Calculated properties

compound & symmetry & system & method & remark & result \\
\hline
4H-SiC & P6$_{3}$mc, #186 & antisite carbon on the silicon sublattice neighboring a silicon-site vacancy (C$_{Si}$–V$_{Si}$), 4H structure, defect charge -2, electron spin 1, one hexagonal and one quasicubic Si lattice site, roughly C1 symmetry & DD-PBE0 on HSE06 geometries & - & combined contribution of all carbon atoms to the net spin magnetisation 1.92 electrons; combined contribution of all silicon atoms to the net spin magnetisation 0.08 electrons \\
non-crystalline Si$_{3}$N$_{4}$ with 4.3 surface NH$_{2}$ and 4.3 surface NH per square nanometer & - & reaction N-H* + Mo(NMe2)4 → N-Mo(NMe2)3* + HNMe2 (Mo(NMe2)4 = tetrakis(dimethylamido)molybdenum), 1.16 nm² of surface per supercell & HSE06-D3(BJ)//r²SCAN+rVV10 & not checked against measurements; its edge-sharing tetrahedra may be unusually reactive; one patch of a glass that a learned potential made; the slab has a lower form & net reaction energy with reactants and products at infinite separation -0.61 eV \\
Cp/Ni(111) & - & slab area 0.85 × 10⁻¹⁴ cm² per cell & optB88-vdW//rev-vdW-DF2 & not checked against measurements & E$_{f}$ per adsorbate at 1.2 nm⁻² (average, referenced to CH$_{4}$(g) and H$_{2}$(g)) 4.25 eV; E$_{f}$ per adsorbate at 2.4 nm⁻² (average, referenced to CH$_{4}$(g) and H$_{2}$(g)) 4.45 eV; E$_{f}$ per adsorbate at 3.5 nm⁻² (average, referenced to CH$_{4}$(g) and H$_{2}$(g)) 4.67 eV \\
wurtzite ZnO & P63mc & As on Zn's site, charge +3, no free-carrier scattering, 1e20 defects/cm³, averaged over directions & r²SCAN + T-matrix and Boltzmann transport & this method missed its lab check on dopants that give free carriers; the defect's scattering is probably a little low & phonon thermal conductivity at 300 K with defect-induced force-constant changes but no mass difference 26.2 W/m-K \\
RuTi & Pm-3m, #221 & 1/2[11-1](112) slip & r²SCAN & not checked against measurements & γ$_{us}$ (normal relaxation only) 1790 mJ/m²; fraction of the full slip at which the generalized stacking fault energy peaks, relaxed only along the normal 0.48; ideal shear strength (atoms relaxed only normal to the slip plane) 24.15 GPa; GSFE at full slip (normal relaxation only) 1519 mJ/m² \\
Re2Al & I4/mmm & Re on Al's site paired with one Al vacancy & r²SCAN + transition-state theory with r²SCAN vibrations & this method missed its lab check on diffusion in compounds; uses lower magnetic states in which it wasn't relaxed; an unusually large prefactor, for which the harmonic approximation is untested & log10(D$_{defect}$,c / cm² s⁻¹) at 300 °C -40.6 \\
Σ11(77-1)/(-5-57)[1-10] asymmetric tilt GB in fcc Ir & - & - & r²SCAN & - & maximum interstitial hole radius (hole center to nearest nucleus) 2.13 Å \\
O-vacancy defect near the interface of an amorphous HfO$_{2}$ film on amorphous Al$_{2}$O$_{3}$ & - & 0.1 Å into the amorphous Al2O3 from interface 1, total charge +1, reaction: H in the O vacancy → the vacancy + H on a nearby anion & HISS + transition-state theory with a kT/h prefactor & one path at one site in one model; not checked against measurements & log10 of the zero-point-energy-corrected forward reaction frequency in Hz (s⁻¹) at 125 °C -19.7; log10 of the zero-point-energy-corrected forward reaction frequency in Hz (s⁻¹) at 400 °C -6.2; log10 of the backward rate constant in s⁻¹, including ZPE correction, at 125 °C 10.4; log10 of the backward rate constant in s⁻¹, including ZPE correction, at 400 °C 11.7 \\
CH* + NH* formation from CHNH* on the (210) plane of TiSi with a terminating Si layer (unit cell edges b < c < a) & - & - & harmonic transition-state theory on optB88-vdW//rev-vdW-DF2 & the same calculation in rev-vdW-DF2 missed its lab check on barriers & base-10 logarithm of the forward reaction rate constant in s⁻¹ at 200 °C 4.5; base-10 logarithm of the forward reaction rate constant in s⁻¹ at 300 °C 6.1; base-10 logarithm of the forward reaction rate constant in s⁻¹ at 400 °C 7.2; log10 of the reverse rate coefficient in s⁻¹ per surface site at 300 °C, for unit coverages of the reacting species -2.8 \\
SiO$_{2}$/Si$_{0.75}$Ge$_{0.25}$(110) interface with the Si$_{0.75}$Ge$_{0.25}$ strained to Si & - & Si dangling bond (backed by three Si, a centre of the Pb family) near the interface, 0.7 Å into the Si0.75Ge0.25 from interface 2, total charge 0, reaction: Si• + H2 → Si-H + H & r²SCAN+rVV10 & one path at one site in one model; the released atom ends up bonded, not free; the same calculation in HSE06 missed its lab check & forward activation energy 1.01 eV; reverse reaction barrier 0.60 eV; ΔE$_{rxn}$ 0.41 eV \\
MgO & Fm-3m, #225 & fluorine interstitial defect (F$_{i}$), Δμ$_{i}$ = 0 for all elements, relative to the elemental phases & r²SCAN with HSE06 band edges & a lower state may be missing; not checked against measurements & defect formation energy E^f for a mid-gap Fermi level 1.48 eV; favored charge state for the Fermi level at the gap center -1 e \\
TiSi2 & Fddd & (101) surface, axes: 4.8 × 8.3 × 8.5 Å & rev-vdW-DF2 & not checked against measurements & surface energy per unit area 2.0 J/m² \\
gaseous WCp2H & - & name: bis(cyclopentadienyl)hydridotungsten & ωB97M-V//ωB97X-D3(BJ) & - & W 5d component of the MO hosting the attached electron after geometry relaxation of the anion 72 %; C 2p component of the MO hosting the attached electron after geometry relaxation of the anion 17 %; W 6s component of the MO hosting the attached electron after geometry relaxation of the anion 6 %; √⟨r²⟩ of the excess-electron orbital at the anion's equilibrium structure 1.8 Å \\
interstitial fluorine in amorphous indium zinc oxide (In:Zn = 5:1) & - & fluoride site in the -1 state, F bound to 2 In (2.14, 2.21 Å), E$_{F}$ at the CB edge, ref. ½F$_{2}$ & HSE06 (relaxed in HSE06) & a learned potential made the glass; not checked against measurements; one site in one model & defect formation energy, q = -1 -2.85 eV \\
amorphous In-Ga-Zn oxide (In:Ga:Zn = 4:1:1) & - & Ga atom (bonded to 4 O; 2.46 Å from the defect) at interstitial H (charge +1; as a hydroxyl; nearest metals Ga at 2.5 Å, In at 2.5 Å, In at 2.5 Å, Zn at 2.7 Å and In at 3.3 Å) & LAK on r²SCAN geometries & such values missed their lab check; a learned potential made the glass & ⁷¹Ga quadrupole coupling constant (C_Q) 9.5 MHz \\
missing Si atom close to the SiO$_{2}$/Si(110) heterointerface & - & d = 1.0 Å into Si from interface 1, site coordinated by 1 O and 3 Si atoms & HSE & one site in one model; this method missed its lab check & 29Si isotropic hyperfine interaction at the main spin-bearing atom, charge state +1 -274.7 MHz \\
Ru/o-Hf$_{0.5}$Zr$_{0.5}$O$_{2}$/Ru stack in short circuit ((111)-oriented Pca2_1 film, (0001)-oriented metal) & - & 6 cation planes thick, ordered alloy, hcp Ru strained to fit the film, abrupt single-domain model, polarization counted from cubic fluorite, polarized from bottom to top, with one added H atom just under cation plane 2 from the bottom (by its place in the cubic fluorite), one per 45 Å², neutral cell & PBEsol on r²SCAN+rVV10 geometries & not checked against measurements & formation energy of the added H (relative to H2 at 0 K, uncorrected) 0.35 eV \\
wurtzite-structure AlN with 16.7% of its cation sites occupied by In & - & (0001) film, -1% biaxial strain, one Al$_{40}$In$_{8}$N$_{48}$ SQS, single-domain & r²SCAN+rVV10 & not checked against measurements & elastic stiffness coefficient c11 (Voigt notation) 381 GPa; elastic stiffness coefficient c12 (Voigt notation) 149 GPa; elastic stiffness coefficient c13 (Voigt notation) 109 GPa; elastic stiffness coefficient c33 (Voigt notation) 386 GPa; elastic stiffness coefficient c44 (Voigt notation) 101 GPa \\
wurtzite-structure GaN with 50% of its cation sites occupied by Sc & - & 0 GPa, Ga$_{24}$Sc$_{24}$N$_{48}$ quasirandom supercell, single configuration & r²SCAN+rVV10 & not checked against measurements & stiffened longitudinal acoustic velocity along c 6.60 km s⁻¹ \\
H–Si(110) (one Si–H bond per top-layer atom) & - & O atom (in Cl2HMoO2; bonded to Mo) of reacted MoO2Cl2 (turned into Cl2HMoO2 (with H from the slab, on Si)), areal coverage of 0.80 per square nanometer & r²SCAN ΔSCF on r²SCAN+rVV10 geometries & not checked against measurements; other products may be lower & initial-state contribution to the O 1s core-level shift relative to O bonded to Mo in gas-phase MoO$_{2}$Cl$_{2}$ -0.35 eV \\
Heusler Ni$_{2}$ZrGa & Fm-3m, #225 & cell and coordinates from the r²SCAN meta-GGA & HSE & the lattice has imaginary phonons at 295 K in one or more functionals & specific Sharvin conductance, (001) plane 0.638 ×10¹⁵ S/m²; specific Sharvin conductance, (110) plane 0.686 ×10¹⁵ S/m²; specific Sharvin conductance, (111) plane 0.724 ×10¹⁵ S/m² \\
amorphous InGaZnO4 of low density (4.75 g/cm³) & - & O atom (bonded to 1 In and 2 Ga at 1.85 to 2.16 Å), defect-free, quenched sample 3 & LAK on r²SCAN geometries & such values missed their lab check; a learned potential made the glass & electric quadrupole coupling constant C_Q of the O-17 nucleus 4.54 MHz \\
interstitial H near the Si$_{0.75}$Ge$_{0.25}$/Si(001) interface, with the Si$_{0.75}$Ge$_{0.25}$ pseudomorphic & - & depth 6.8 Å in Si (interface 1), bonded to 2 Si in charge state +1 and to 1 Si in charge state -1 & HSE & one site in one model; this method missed its lab check; includes rebonding & ΔQ = (Σ m$_{i}$ ΔR_i²)^½ between charge states +1 and -1 4.8 amu^½ Å \\
TiC & Fm-3m, #225 & interstitial boron (B$_{i}$) diffusion & r²SCAN + harmonic transition-state theory & not checked against measurements; most of the impurity would be trapped at vacancies, so a measured diffusivity would be lower & common logarithm of the diffusion constant in m² s⁻¹ at 100 °C -23.9; common logarithm of the diffusion constant in m² s⁻¹ at 400 °C -16.1; common logarithm of the diffusion constant in m² s⁻¹ at 800 °C -12.4; activation energy for diffusion from the Arrhenius slope at 400 °C 1.30 eV; log₁₀[D₀/(m² s⁻¹)] at 400 °C -6.3 \\
BMe3 adsorbed on bare α-Al2O3(0001) & - & molecular adsorption, coverage 0.73 nm⁻² & HSE06-D3//r²SCAN+rVV10 & not checked against measurements & adsorption energy, negative when adsorption is favourable -0.97 eV \\
polar Pca2₁ phase of Hf$_{0.5}$Zr$_{0.5}$O$_{2}$ with 6.25 cat.% Mg and compensating vacancies on 3.12% of O sites & - & (111) layer biaxially strained by +2%, one Hf$_{15}$Zr$_{15}$Mg$_{2}$O$_{62}$ quasirandom cell, no configurational averaging & r²SCAN+rVV10 & - & effective coordination number (ECN) of Mg 4.8; average bond length of Mg 2.069 Å; effective coordination number (ECN) of Hf 6.5; average bond length of Hf 2.131 Å; effective coordination number (ECN) of Zr 6.5; average bond length of Zr 2.150 Å \\
O/TiN(111) (1 ML in bulk-continuation N sites, 1/3 of the O present as OH) & - & C atom (in C6H18HfN3; bonded to 3 H and N; one of 6 alike) of the adsorbed product of the step O-H* + Hf(NMe2)4 → O-Hf(NMe2)3* + HNMe2, areal coverage of 1.08 per square nanometer & r²SCAN on r²SCAN+rVV10 geometries & an idealized termination; the product may have lower forms & ground-state QTAIM charge of C 0.35 e; spread of initial-state C 1s binding-energy shifts over like sites (maximum minus minimum) 0.07 eV \\
hydrogenated amorphous silicon carbide (SiC:H) with 42% H (modelled as Si40C44H60) & - & reaction Si-CH3 + HF → Si-F + CH4 of one molecule with one Si-CH3 bond, mean over 3 typical bonds & r²SCAN on r²SCAN+rVV10 geometries & barely checked against measurements; the glass is a bond-switching model; probably about 0.2 eV too low, to judge by coupled cluster on molecules & E(TS) − E(free molecule) − E(empty glass) 1.75 eV; activation barrier ΔE‡ referenced to the molecule's most stable precursor state at the bond 1.71 eV \\
bulk solid NiCl$_{2}$ & R-3m & etch reaction NiCl2(s) + HI(g) → NiClI(g) + HCl(g) & ωB97M-V//r²SCAN+rVV10 & only r2SCAN+rVV10 has a lab check's verdict & net reaction energy per atom removed 2.44 eV \\
Mg$_{2}$Ir$_{5}$GeB$_{2}$ & P4/mbm, #127 & cell and coordinates from the r²SCAN meta-GGA & HSE06 + Boltzmann transport with a constant mean free path & not checked against measurements & transverse Lorentz-force magnetoresistance Δρ/ρ (mean over three axes, B × MFP = 100 T nm) 3.6 %; transverse Lorentz-force magnetoresistance Δρ/ρ (mean over three axes, B × MFP = 1000 T nm) 82 %; orbital LMR at B × MFP = 100 T nm (mean of three axes) 2.5 %; orbital LMR at B × MFP = 1000 T nm (mean of three axes) 45 % \\
V_O with added N near the a-Al$_{2}$O$_{3}$/a-InGaZnO$_{4}$ interface & - & 5.1 Å from interface 2 on the amorphous Al$_{2}$O$_{3}$ side & r²SCAN & one site in one model; includes a wider rearrangement of the stack; an unsure charge correction; the same calculation in HSE06 missed its lab check & thermodynamic transition level ε(+4/+2) relative to the valence band maximum of amorphous InGaZnO$_{4}$ 0.90 eV \\
Si at the Σ11 [1-10] symmetric tilt grain boundary with (113) boundary plane in fcc Rh & - & substitutional solute on the Rh site, 1.19 atoms nm⁻² & r²SCAN + Landauer transport & this method missed its lab check on pure metals' clean boundaries; may not be converged & change in specific resistance relative to the clean grain boundary 0.055 fΩ m²; areal resistance 0.249 fΩ m²; mean probability of electron backscattering at the interface 37.0 %; G/A (Landauer) 1.487 ×10¹⁵ S/m² \\